With PBE, we obtain for RbCuMnS2 (space group I-4m2) (-1.5% biaxial strain in the (001) plane) a maximum spin magnetic moment on a single atom of 4.102 μB, an E$_{strained}$ − E$_{unstrained}$ of 2.855 meV/atom and a mean in-plane normal stress in the tension-positive convention of -1.317 GPa.

With HSE06, we obtain for Mg2STe (space group P3m1) a theoretical bandgap of 2.38 eV.